First-principles data

LiF surface with (100) orientation, ligand transfer F* + Al(CH3)3 → CH3* + AlF(CH3)2, which hands CH3 to a top Li atom (originally bonded to 5 F), simulation cell with a 1.18 nm² cross-section parallel to the surface; r2SCAN+rVV10 (remark: the ligand ends on another atom); C-Li distance in the product between the atoms that were meant to bond: 4.57 Å